Relaxed structures from a DFT study of interstitial In near the interface of amorphous Al2O3 on amorphous InGa3Zn2O8

They can include metastable forms and reference structures, such as a clean host or a free molecule. Learned potentials proposed many of the starting structures, and made any amorphous part.

A periodic cell (Al52Ga30In11O158Zn20, charge +3), relaxed in r2SCAN:
271
Lattice="11 0 0 0 11 0 0 0 25.3497" pbc="T T T"
Ga 8.364 3.837 0.222
O 7.858 9.372 0.233
O 0.244 9.921 0.257
In 2.521 3.925 0.399
Zn 3.593 0.729 0.644
Zn 7.548 0.329 0.672
Ga 5.565 5.184 0.946
Ga 9.574 9.079 0.916
O 5.9 7.149 0.954
Ga 3.214 7.306 1.042
O 3.705 5.503 1.135
O 5.781 3.167 1.21
O 8.908 5.406 1.171
In 10.901 6.166 1.195
O 1.396 7.742 1.221
O 8.995 2.748 1.606
O 2.969 2.333 1.665
Zn 10.95 2.88 1.679
O 3.235 10.152 1.679
O 0.373 0.979 1.771
Zn 1.38 9.839 1.877
O 8.98 10.544 2.121
O 6.288 0.361 2.155
O 0.741 4.504 2.344
O 9.83 7.772 2.338
Ga 5.998 2.081 2.632
O 3.91 7.846 2.712
O 5.981 5.406 2.83
Zn 8.303 6.376 2.776
Ga 5.643 7.248 2.977
Ga 10.249 0.398 3.142
Zn 8.7 3.56 3.272
O 7.271 7.936 3.348
Ga 2.756 2.048 3.435
Ga 3.799 9.925 3.376
In 7.297 9.979 3.393
O 0.336 9.842 3.596
O 4.594 2.54 3.879
Zn 4.728 4.55 3.921
O 1.017 6.754 3.941
Ga 10.731 8.063 3.938
O 7.187 2.438 4.031
O 2.816 0.388 4.115
Ga 1.211 4.863 4.093
O 9.907 1.852 4.283
O 8.772 5.155 4.266
Zn 2.881 7.155 4.343
O 5.393 9.955 4.307
O 1.673 2.975 4.563
O 3.101 5.186 4.781
O 8.617 10.66 4.908
O 2.975 8.979 4.985
O 5.046 7.243 5.084
Zn 1.571 10.342 5.086
Ga 8.204 1.451 5.266
Ga 5.452 2.388 5.562
O 10.082 7.992 5.649
O 5.859 4.222 5.743
Ga 4.755 8.949 5.721
Zn 10.734 2.853 5.756
O 0.465 4.698 5.855
In 7.825 4.891 6.089
O 6.52 1.019 6.183
Zn 4.763 5.863 6.323
O 8.693 2.809 6.531
In 2.403 3.894 6.522
Zn 10.652 6.299 6.606
In 9.06 9.529 6.62
O 3.961 2.422 6.729
O 0.535 10.342 6.666
O 7.054 9.066 7.064
O 4.559 9.848 7.295
O 0.946 2.437 7.393
O 9.047 5.704 7.484
O 1.269 7.067 7.456
Ga 6.307 10.704 7.618
Zn 1.603 0.587 7.663
O 6.156 6.086 7.704
Ga 0.792 8.78 7.693
O 3.583 5.206 7.819
O 8.569 0.162 8.072
Ga 4.382 1.884 8.423
In 7.966 2.247 8.479
O 10.063 8.924 8.478
O 6.073 1.264 8.723
In 6.334 7.906 8.702
Ga 5.251 4.901 8.839
Zn 2.602 6.695 8.819
O 3.167 0.619 8.871
O 1.954 9.443 8.907
Ga 0.231 2.719 9.096
Ga 3.841 9.647 9.133
O 6.914 3.947 9.334
Zn 8.61 5.199 9.29
O 9.548 3.262 9.53
O 4.25 7.782 9.496
O 5.795 9.867 9.528
O 0.105 0.861 9.579
O 4.357 3.247 9.653
Ga 9.514 10.85 9.679
O 1.466 3.91 9.809
O 7.845 7.263 9.904
Ga 9.57 7.904 9.934
Zn 1.716 10.969 10.247
O 9.995 6.207 10.413
O 5.327 5.686 10.54
Zn 6.388 0.324 10.597
O 8.23 1.018 10.563
O 1.899 6.907 10.652
Ga 2.852 3.171 10.781
O 9.801 9.481 10.99
O 3.072 9.786 11.147
In 0.633 5.347 11.231
Ga 4.65 7.205 11.321
O 2.252 1.546 11.402
In 5.857 3.876 11.402
In 9.217 2.498 11.694
Zn 7.806 6.564 11.811
Ga 2.121 8.317 11.842
O 5.324 1.18 11.99
O 3.7 4.116 12.042
O 10.894 3.565 12.132
O 7.92 4.496 12.059
O 6.19 7.741 12.111
Zn 3.654 0.228 12.366
O 10.305 0.941 12.825
O 3.542 7.551 12.797
Ga 1.07 1.408 12.863
Ga 9.909 9.234 12.875
O 0.642 8.391 12.993
O 8.552 7.963 13.079
O 0.668 5.668 13.307
Ga 6.279 1.563 13.525
O 5.983 3.518 13.517
O 2.062 10.953 13.472
O 8.081 2.103 13.622
Ga 6.833 8.585 13.615
Zn 3.998 4.021 13.84
Al 7.841 4.063 13.838
Al 0.192 4.077 13.906
O 6.619 10.418 13.897
O 1.415 2.754 13.998
Al 0.715 7.105 14.277
O 9.722 10.055 14.51
O 9.522 4.047 14.559
Al 3.809 7.529 14.63
Ga 9.479 0.941 14.657
O 7.473 5.627 14.696
O 4.249 5.73 14.894
O 5.8 7.7 14.987
O 3.469 9.282 15.072
O 2.171 6.879 15.184
Al 2.115 10.46 15.158
O 5.559 1.446 15.256
O 10.365 7.309 15.349
O 3.306 3.484 15.576
Al 5.885 5.861 15.583
Al 6.517 10.97 15.583
Al 8.775 6.534 15.668
Al 1.534 2.54 15.812
O 0.857 4.341 15.756
Al 2.55 5.215 15.836
O 10.589 1.964 15.857
O 8.152 0.427 16.026
O 2.362 0.981 16.014
O 8.276 8.256 16.047
Al 10.002 9.013 16.013
O 0.76 9.658 16.014
Al 4.813 2.776 16.248
Al 9.841 3.609 16.379
O 5.872 4.188 16.414
O 5.775 9.789 16.575
Al 4.119 9.297 16.738
Al 6.639 8.222 16.775
O 9.039 5.229 16.871
O 8.15 2.926 16.959
O 6.758 6.406 17.129
O 4.203 7.609 17.076
Al 7.378 4.493 17.344
Al 8.08 1.297 17.571
O 2.649 5.34 17.579
O 2.983 10.209 17.598
O 4.374 2.014 17.717
O 1.637 2.613 17.743
Al 1.234 9.643 17.752
Al 2.771 1.04 17.913
O 10.277 9.155 18.053
O 10.41 3.503 18.172
Al 2.978 6.991 18.175
O 1.508 7.977 18.216
O 6.613 0.652 18.312
Al 1.324 4.364 18.383
O 1.023 0.245 18.549
O 9.481 0.868 18.533
Al 0.038 1.845 18.542
O 6.975 8.556 18.485
O 0.234 5.742 18.585
Al 9.574 5.081 18.96
Al 7.368 6.857 18.959
Al 10.874 7.448 18.951
O 7.608 4.833 19.066
O 9.116 6.892 19.069
Al 5.21 1.591 19.244
Al 9.556 10.266 19.342
Al 6.476 10.088 19.389
O 3.477 0.936 19.676
O 4.834 9.364 19.667
O 3.55 6.813 19.807
O 6.047 2.949 20.14
O 2.017 4.259 20.084
O 6.061 6.47 20.099
O 0.604 1.92 20.235
O 8.06 10.113 20.231
Al 1.119 0.162 20.458
Al 6.233 4.732 20.544
O 5.811 0.491 20.62
O 2.224 9.735 20.591
O 9.883 4.711 20.675
O 0.3 7.502 20.671
Al 5.008 7.852 20.665
O 10.571 10.324 20.741
Al 3.89 10.484 20.687
Al 3.041 5.522 20.865
Al 1.424 3.037 21.258
Al 6.66 1.843 21.491
O 4.482 4.663 21.453
Al 0.143 5.835 21.543
Al 1.832 8.154 21.545
O 6.343 8.602 21.656
O 3.699 8.161 21.932
Al 7.708 9.59 21.898
O 8.34 2.36 21.959
O 7.274 4.905 22.04
O 1.887 6.258 21.962
Al 8.96 4.226 22.144
O 1.12 0.417 22.253
O 2.803 2.451 22.255
O 0.52 3.986 22.395
O 4.023 10.915 22.496
Al 10.732 10.195 22.566
Al 4.227 3.409 22.681
O 9.205 9.073 22.702
O 9.879 6.032 22.771
O 7.196 0.104 22.867
O 5.718 2.482 22.851
Al 2.588 0.823 23.04
O 0.908 8.845 23.035
Al 8.539 1.375 23.446
Al 6.663 5.761 23.475
Al 9.328 7.484 23.519
Al 4.268 7.911 23.552
Al 5.475 10.772 23.551
O 5.105 6.417 23.671
O 10.045 0.502 23.849
O 9.328 3.765 23.936
O 7.675 7.109 24.031
Al 0.089 3.982 24.062
O 5.441 9.126 24.229
O 4.113 3.499 24.44
O 2.143 0.575 24.69
O 2.912 8.018 24.684
Al 5.774 2.6 24.76
O 6.703 4.54 24.827
Al 1.085 8.417 24.779
O 5.187 0.871 24.901
O 7.599 1.932 24.859
O 0.973 5.184 24.995
O 10.316 7.709 24.983
O 0.553 2.619 25.095
Al 6.679 8.162 25.081
Al 0.429 0.777 25.2

A periodic cell (Al52Ga30In11O158Zn20, charge +3), relaxed in r2SCAN:
271
Lattice="11 0 0 0 11 0 0 0 25.3497" pbc="T T T"
Ga 8.351 3.852 0.214
O 7.85 9.386 0.231
O 0.245 9.917 0.278
In 2.517 3.929 0.4
Zn 7.501 0.319 0.696
Zn 3.588 0.719 0.664
Ga 5.565 5.234 0.938
O 5.795 7.198 0.915
Ga 9.561 9.101 0.929
Ga 3.28 7.324 1.022
O 3.7 5.5 1.139
O 5.78 3.19 1.198
O 8.9 5.421 1.185
In 10.907 6.183 1.205
O 1.429 7.738 1.21
O 8.994 2.786 1.607
O 2.964 2.333 1.666
Zn 10.944 2.888 1.667
O 0.367 0.996 1.753
O 3.244 10.186 1.76
Zn 1.406 9.767 1.882
O 6.251 0.363 2.202
O 8.949 10.555 2.155
O 0.739 4.506 2.332
O 9.837 7.794 2.342
Ga 6.021 2.111 2.616
O 3.883 7.865 2.725
O 6.008 5.461 2.804
Zn 8.281 6.433 2.758
Ga 10.262 0.41 3.114
Ga 5.608 7.287 3.098
Zn 8.669 3.724 3.203
O 7.264 7.983 3.293
Ga 2.778 2.038 3.434
Ga 3.822 9.933 3.458
In 7.256 10.015 3.473
O 0.332 9.852 3.592
O 7.254 2.511 3.949
O 4.613 2.565 3.855
Zn 4.728 4.591 3.863
O 0.971 6.752 3.942
Ga 10.713 8.081 3.955
Ga 1.222 4.856 4.07
O 2.847 0.405 4.185
O 9.988 1.844 4.292
O 8.782 5.252 4.286
Zn 2.843 7.157 4.307
O 5.378 9.851 4.426
O 1.698 2.966 4.564
O 3.088 5.195 4.707
O 5.03 7.249 5.036
O 2.885 8.953 5.045
O 8.597 10.701 4.97
Zn 1.535 10.382 5.075
Ga 8.293 1.56 5.188
Ga 5.482 2.486 5.521
O 5.899 4.285 5.634
O 10.138 8.053 5.704
Zn 10.744 2.894 5.787
O 0.512 4.71 5.844
Ga 4.573 8.863 5.914
O 6.633 1.184 6.096
In 7.839 4.999 6.128
Zn 4.824 5.898 6.307
O 8.743 2.872 6.534
In 2.452 3.896 6.466
Zn 10.744 6.317 6.599
O 4.048 2.481 6.741
In 9.101 9.587 6.656
O 0.547 10.367 6.705
O 4.503 10.436 7.002
O 7.111 9.202 7.247
Ga 6.277 10.832 7.3
O 0.985 2.467 7.407
O 9.162 5.746 7.486
O 1.31 7.041 7.548
Zn 1.669 0.639 7.624
O 6.345 6.041 7.579
Ga 0.907 8.769 7.657
O 3.688 5.098 7.75
O 4.233 8.029 7.777
O 8.817 0.275 8.226
Ga 4.455 1.943 8.425
In 8.053 2.247 8.493
O 10.176 8.957 8.537
O 6.12 1.18 8.649
Zn 2.895 6.745 8.697
Ga 3.872 9.741 8.668
Ga 5.348 4.952 8.778
In 6.22 7.833 8.753
O 3.163 0.78 8.884
O 2.034 9.546 8.859
Ga 0.37 2.765 9.137
O 7 4.068 9.273
Zn 8.805 5.209 9.265
O 9.658 3.259 9.523
Ga 9.96 10.658 9.502
O 5.484 9.671 9.648
O 0.283 0.919 9.742
O 4.563 3.255 9.797
O 1.623 3.959 9.815
O 7.836 7.238 9.94
O 4.924 6.318 9.957
Ga 9.531 7.912 9.974
Zn 1.964 0.081 10.321
O 10.165 6.267 10.361
Zn 6.225 0.212 10.5
O 7.66 1.656 10.74
O 2.305 6.906 10.707
Ga 3.006 3.324 10.866
O 9.754 9.518 10.996
In 6.324 3.323 11.171
In 0.81 5.436 11.212
O 3.026 9.818 11.272
O 2.441 1.713 11.536
In 9.333 2.523 11.679
Ga 4.303 6.478 11.713
Zn 7.736 6.428 11.794
Ga 2.193 8.365 11.939
O 5.287 1.08 12.017
O 8.036 4.432 12.043
O 3.661 4.636 12.011
O 10.997 3.624 12.077
O 5.983 7.074 12.359
Zn 3.675 0.151 12.524
O 10.316 0.985 12.794
Ga 1.102 1.426 12.843
O 8.422 7.96 12.941
Ga 9.852 9.164 12.872
O 3.453 7.536 13.031
O 0.597 8.335 12.954
O 5.979 3.453 13.312
O 0.785 5.662 13.3
Ga 6.297 1.502 13.499
Ga 6.672 8.381 13.544
O 2.003 10.951 13.516
O 8.076 2.08 13.703
Al 7.872 4.022 13.823
Zn 4.129 4.075 13.779
Al 0.23 4.086 13.873
O 6.54 10.241 13.85
O 1.403 2.745 14.008
Al 0.75 7.093 14.279
O 9.56 4.044 14.523
O 9.711 10.036 14.475
Ga 9.464 0.927 14.65
O 7.472 5.573 14.687
O 4.231 5.707 14.949
Al 3.763 7.526 14.858
O 5.797 7.657 15.076
O 3.457 9.32 15.14
O 5.555 1.373 15.21
Al 2.082 10.457 15.197
O 2.117 6.847 15.311
O 10.337 7.293 15.269
O 3.331 3.442 15.496
Al 6.501 10.864 15.514
Al 5.889 5.819 15.59
Al 8.781 6.488 15.655
O 10.581 1.93 15.849
Al 1.516 2.512 15.809
O 0.854 4.307 15.767
Al 2.55 5.152 15.839
O 8.121 0.354 16
O 2.354 0.97 16.039
Al 9.983 8.989 15.992
O 0.726 9.642 16.032
O 8.289 8.203 16.065
Al 4.804 2.71 16.211
Al 9.854 3.583 16.363
O 5.891 4.115 16.357
O 5.778 9.761 16.607
Al 6.652 8.187 16.775
Al 4.113 9.325 16.815
O 8.16 2.88 16.928
O 9.036 5.192 16.854
O 4.106 7.601 17.006
O 6.732 6.352 17.142
Al 7.379 4.438 17.331
Al 8.055 1.247 17.54
O 2.653 5.281 17.585
O 2.941 10.205 17.647
O 4.37 1.985 17.702
O 1.623 2.594 17.748
Al 1.196 9.626 17.78
Al 2.75 1.036 17.933
O 10.258 9.132 18.072
O 10.396 3.482 18.17
Al 2.925 6.952 18.152
O 1.476 7.956 18.226
O 6.603 0.629 18.326
Al 1.313 4.336 18.39
O 9.458 0.846 18.515
O 6.955 8.508 18.493
O 0.986 0.235 18.566
Al 0.01 1.827 18.552
O 0.226 5.718 18.591
Al 9.566 5.047 18.967
Al 7.351 6.807 18.957
Al 10.846 7.425 18.96
O 7.602 4.783 19.056
O 9.099 6.851 19.064
Al 5.205 1.565 19.24
Al 9.546 10.258 19.346
Al 6.462 10.053 19.395
O 4.798 9.346 19.62
O 3.463 0.937 19.681
O 3.541 6.789 19.773
O 6.04 2.912 20.15
O 2.007 4.242 20.087
O 6.042 6.429 20.093
O 0.58 1.916 20.245
O 8.05 10.103 20.224
Al 1.096 0.159 20.473
Al 6.213 4.694 20.549
O 5.782 0.452 20.623
Al 4.989 7.83 20.627
O 2.201 9.735 20.592
O 9.871 4.693 20.685
O 0.271 7.493 20.678
Al 3.879 10.47 20.682
O 10.548 10.323 20.755
Al 3.033 5.51 20.854
Al 1.411 3.029 21.265
O 4.466 4.635 21.439
Al 6.651 1.798 21.501
Al 1.81 8.151 21.541
Al 0.13 5.825 21.555
O 6.331 8.6 21.591
O 1.882 6.259 21.947
O 3.688 8.164 21.898
Al 7.693 9.581 21.89
O 8.328 2.349 21.968
O 7.261 4.891 22.038
Al 8.939 4.206 22.146
O 1.1 0.412 22.266
O 2.786 2.438 22.261
O 0.521 3.996 22.399
O 4.005 10.909 22.497
Al 10.711 10.19 22.578
Al 4.215 3.391 22.677
O 9.183 9.07 22.709
O 7.181 0.111 22.849
O 9.864 6.03 22.782
O 5.702 2.455 22.855
Al 2.572 0.812 23.047
O 0.892 8.838 23.038
Al 8.532 1.374 23.462
Al 6.65 5.772 23.46
Al 9.317 7.484 23.533
Al 4.266 7.918 23.519
Al 5.46 10.79 23.546
O 5.083 6.412 23.612
O 10.033 0.493 23.866
O 9.322 3.753 23.936
O 7.655 7.121 24.034
Al 0.084 3.985 24.065
O 5.448 9.132 24.183
O 4.104 3.492 24.435
O 2.145 0.553 24.701
O 2.924 8.039 24.669
Al 5.758 2.601 24.766
O 6.699 4.566 24.822
Al 1.086 8.413 24.782
O 5.186 0.862 24.921
O 7.584 1.927 24.872
O 0.961 5.189 24.999
O 10.307 7.715 24.995
O 0.564 2.617 25.081
Al 6.661 8.183 25.082
Al 0.433 0.772 25.209

A periodic cell (Al52Ga30In11O158Zn20, charge +2, net moment 1 μB), relaxed in r2SCAN:
271
Lattice="11 0 0 0 11 0 0 0 25.3497" pbc="T T T"
Ga 8.367 3.849 0.223
O 7.869 9.376 0.224
O 0.251 9.921 0.251
In 2.518 3.929 0.411
Zn 7.586 0.343 0.681
Zn 3.595 0.726 0.65
O 5.883 7.155 0.946
Ga 9.582 9.077 0.914
Ga 5.565 5.193 0.952
Ga 3.229 7.317 1.041
O 3.704 5.508 1.127
O 5.779 3.17 1.207
O 8.917 5.417 1.158
In 10.914 6.167 1.199
O 1.405 7.743 1.211
O 8.996 2.756 1.598
O 2.969 2.327 1.662
Zn 10.95 2.872 1.689
O 3.244 10.136 1.666
O 0.372 0.971 1.772
Zn 1.384 9.853 1.879
O 6.296 0.361 2.136
O 8.991 10.549 2.108
O 0.761 4.497 2.327
O 9.837 7.774 2.329
Ga 6.003 2.078 2.628
O 3.911 7.845 2.716
O 5.982 5.409 2.827
Zn 8.308 6.371 2.775
Ga 5.641 7.246 3.016
Ga 10.252 0.389 3.16
Zn 8.712 3.548 3.284
O 7.281 7.942 3.316
Ga 2.765 2.043 3.436
Ga 3.803 9.905 3.371
In 7.303 9.984 3.384
O 0.346 9.837 3.596
O 4.6 2.528 3.873
Zn 4.739 4.54 3.928
O 1.018 6.749 3.913
Ga 10.734 8.061 3.933
O 7.197 2.431 4.014
O 2.812 0.371 4.09
Ga 1.224 4.856 4.084
O 9.913 1.867 4.268
O 8.764 5.155 4.262
O 5.403 9.949 4.291
Zn 2.874 7.156 4.351
O 1.683 2.977 4.553
O 3.106 5.195 4.768
O 8.642 10.664 4.881
O 3 8.972 4.991
O 5.08 7.242 5.066
Zn 1.592 10.332 5.098
Ga 8.204 1.45 5.264
Ga 5.444 2.379 5.569
O 10.072 7.983 5.634
O 5.851 4.215 5.726
Ga 4.798 8.95 5.728
Zn 10.718 2.861 5.769
O 0.465 4.702 5.837
In 7.816 4.897 6.096
O 6.523 1.01 6.166
Zn 4.759 5.866 6.314
O 8.698 2.809 6.519
In 2.397 3.896 6.53
Zn 10.656 6.298 6.604
In 9.046 9.516 6.606
O 3.947 2.408 6.717
O 0.536 10.336 6.66
O 7.026 9.053 7.02
O 4.557 9.864 7.287
O 0.936 2.442 7.383
O 1.272 7.069 7.443
O 9.052 5.715 7.477
Ga 6.323 10.704 7.628
Zn 1.585 0.591 7.67
O 6.157 6.09 7.686
Ga 0.789 8.781 7.696
O 3.582 5.217 7.808
O 8.536 0.142 8.051
Ga 4.37 1.876 8.417
In 7.964 2.249 8.476
O 10.055 8.928 8.475
O 6.066 1.271 8.716
In 6.339 7.904 8.697
Ga 5.255 4.899 8.831
Zn 2.602 6.701 8.818
O 3.159 0.609 8.874
O 1.955 9.423 8.914
Ga 0.227 2.715 9.094
Ga 3.844 9.649 9.123
O 6.924 3.961 9.301
Zn 8.617 5.198 9.281
O 0.103 0.844 9.546
O 9.546 3.261 9.533
O 4.253 7.784 9.497
O 5.808 9.87 9.516
O 4.347 3.249 9.635
Ga 9.507 10.833 9.661
O 1.464 3.904 9.805
O 7.85 7.267 9.907
Ga 9.58 7.898 9.937
Zn 1.706 10.955 10.25
O 10.006 6.198 10.399
O 8.236 1 10.549
O 5.332 5.677 10.537
Zn 6.38 0.339 10.6
O 1.902 6.897 10.656
Ga 2.856 3.166 10.775
O 9.822 9.472 10.993
In 0.636 5.332 11.229
O 3.062 9.781 11.156
Ga 4.646 7.191 11.319
O 2.239 1.544 11.399
In 5.878 3.854 11.39
In 9.188 2.505 11.687
Zn 7.806 6.558 11.808
Ga 2.115 8.31 11.839
O 5.305 1.159 12.012
O 3.692 4.119 12.04
O 10.89 3.549 12.14
O 7.936 4.517 12.084
O 6.184 7.725 12.121
Zn 3.636 0.22 12.375
O 10.285 0.944 12.833
Ga 1.05 1.419 12.85
O 3.539 7.545 12.802
Ga 9.91 9.234 12.875
O 0.644 8.386 13.007
O 8.554 7.959 13.089
O 0.664 5.661 13.312
Ga 6.268 1.589 13.525
O 5.983 3.536 13.546
O 2.035 10.96 13.476
Ga 6.833 8.579 13.612
O 8.076 2.111 13.652
Zn 4.003 4.029 13.833
Al 0.185 4.071 13.906
Al 7.84 4.069 13.85
O 6.628 10.403 13.903
O 1.402 2.747 14.01
Al 0.714 7.098 14.278
O 9.723 10.053 14.517
O 9.523 4.058 14.579
Al 3.804 7.528 14.626
Ga 9.473 0.942 14.657
O 7.474 5.625 14.727
O 4.246 5.731 14.908
O 5.8 7.698 15
O 3.459 9.282 15.075
O 2.168 6.876 15.191
Al 2.102 10.461 15.153
O 5.559 1.443 15.263
O 10.37 7.305 15.361
O 3.305 3.481 15.576
Al 5.881 5.862 15.596
Al 6.52 10.966 15.574
Al 8.781 6.53 15.677
Al 1.532 2.537 15.815
O 0.857 4.338 15.774
Al 2.551 5.211 15.838
O 10.584 1.961 15.876
O 8.15 0.421 16.036
O 2.359 0.975 16.022
Al 10.001 9.011 16.012
O 0.757 9.658 16.025
O 8.28 8.249 16.065
Al 4.812 2.775 16.246
Al 9.844 3.611 16.386
O 5.863 4.19 16.437
O 5.774 9.795 16.579
Al 4.116 9.302 16.736
Al 6.635 8.225 16.776
O 9.04 5.232 16.893
O 8.15 2.93 16.972
O 6.75 6.408 17.147
O 4.204 7.617 17.088
Al 7.374 4.495 17.352
Al 8.079 1.297 17.573
O 2.649 5.341 17.583
O 2.986 10.209 17.612
O 4.373 2.013 17.719
O 1.639 2.611 17.749
Al 1.237 9.644 17.758
Al 2.772 1.039 17.914
O 10.279 9.155 18.068
O 10.415 3.507 18.18
Al 2.977 6.993 18.176
O 1.508 7.979 18.223
O 6.613 0.657 18.323
Al 1.317 4.366 18.376
O 9.479 0.87 18.54
Al 0.038 1.845 18.539
O 6.973 8.563 18.488
O 1.021 0.245 18.554
O 0.231 5.749 18.587
Al 9.571 5.087 18.958
Al 7.363 6.862 18.959
Al 10.87 7.454 18.955
O 7.605 4.833 19.076
O 9.112 6.897 19.08
Al 5.209 1.593 19.245
Al 9.555 10.269 19.348
Al 6.475 10.092 19.391
O 3.475 0.94 19.681
O 4.834 9.367 19.674
O 3.549 6.816 19.809
O 6.045 2.951 20.141
O 2.011 4.263 20.082
O 6.059 6.474 20.102
O 0.602 1.921 20.237
O 8.059 10.117 20.236
Al 1.118 0.166 20.461
Al 6.234 4.734 20.544
O 5.808 0.495 20.626
O 2.222 9.738 20.593
O 9.883 4.713 20.674
O 0.299 7.506 20.674
Al 5.008 7.855 20.667
O 10.569 10.329 20.748
Al 3.888 10.488 20.69
Al 3.038 5.522 20.862
Al 1.422 3.04 21.256
O 4.478 4.662 21.447
Al 6.657 1.847 21.492
Al 0.142 5.838 21.542
Al 1.832 8.157 21.546
O 6.343 8.603 21.658
O 3.697 8.168 21.931
Al 7.707 9.593 21.902
O 8.338 2.363 21.957
O 7.274 4.907 22.04
O 1.887 6.26 21.961
Al 8.96 4.232 22.144
O 1.122 0.421 22.255
O 2.802 2.456 22.254
O 0.518 3.987 22.394
O 4.022 10.917 22.498
Al 10.732 10.198 22.572
Al 4.225 3.415 22.683
O 9.205 9.075 22.704
O 9.872 6.037 22.766
O 7.195 0.108 22.867
O 5.717 2.49 22.851
Al 2.59 0.828 23.043
O 0.911 8.848 23.034
Al 8.538 1.38 23.445
Al 6.663 5.764 23.475
Al 9.326 7.486 23.523
Al 4.274 7.913 23.549
O 5.101 6.413 23.646
Al 5.475 10.776 23.555
O 10.042 0.504 23.848
O 9.328 3.767 23.932
O 7.672 7.113 24.033
Al 0.09 3.978 24.064
O 5.446 9.128 24.226
O 4.108 3.504 24.44
O 2.143 0.577 24.692
O 2.92 8.022 24.678
Al 5.77 2.604 24.764
O 6.703 4.547 24.827
Al 1.092 8.417 24.78
O 5.176 0.879 24.893
O 7.597 1.935 24.855
O 0.974 5.184 24.987
O 10.322 7.709 24.977
O 0.549 2.616 25.096
Al 6.682 8.169 25.09
Al 0.431 0.776 25.206
